Calculated properties

Calculations on C₁₈H₆Mn₃O₁₂ (space group P2₁/c) with r²SCAN+rVV10 yield an energy above hull of 182 meV/atom, a cohesive energy of 5.81 eV/atom and a density of 2.50 g/cm³.

With r²SCAN+U, we obtain for VSn₃Sr₄O₁₂ (space group Fmmm) an electron mass (along c) of 3.2 m_e, an electron mass (along b) of 3.4 m_e and an electron mass (along a) of 7.9 m_e.